Computed values

formula & system & functional & intrinsic atomic orbital partial charge on lead [e] & IAO charge on the citrate ligand [e] & average net charge per water ligand from IAO population analysis [e] & IAO charge on the most positive H [e] \\
\hline
[Pb(C6H6O7)(H2O)5](aq) & distorted pentagonal pyramidal, singlet, ligand bound by 1 carboxyl O, protonated at alcohol O and carboxyl O; ligand, in any protonation state: citrate & ωB97M-V/SMD//B3LYP-D4 with no outer waters & 1.29 & -1.53 & 0.05 & 0.419 \\